{"formula": "In5P2As3", "sg": "C2", "case": "(100) surface, 9.5 Å film", "xc": "HSE06", "γ_surf [J m-2]": 0.85}
{"formula": "InSbTe3", "sg": "Pnma", "case": "sheet, 3 layers", "xc": "r²SCAN+rVV10+SOC", "IP [eV]": 5.03}
{"formula": "tetragonal Al2Ag2La", "sg": "I4/mmm", "xc": "PBEsol", "atomic volume [Å³/atom]": 20.9}
{"formula": "cubic Ag7Au", "sg": "Fm-3m", "case": "V_Au^0 defect, in the gold-rich limit, using a cell of 32 atoms", "xc": "HSE06", "remark": "doubtful: it includes the strain energy of another functional's geometry", "E_f [eV]": 1.16}